formula, symmetry, system, theory, remark, "effective activation energy at 300 °C of diffusion by the Ti vacancy, formation plus migration (along a) [eV]", "effective activation energy at 300 °C of diffusion by the divacancy, formation plus migration (along a) [eV]", "effective activation energy at 300 °C of diffusion by the Ti interstitial, formation plus migration (along a) [eV]"
orthorhombic TiSi2, Cmcm, Si-rich by 0.2 at.%, PBEsol + dilute-defect thermodynamics, the same calculation in r2SCAN missed its lab check on diffusion in compounds; a lower path may exist, 4.02, 3.84, 8.08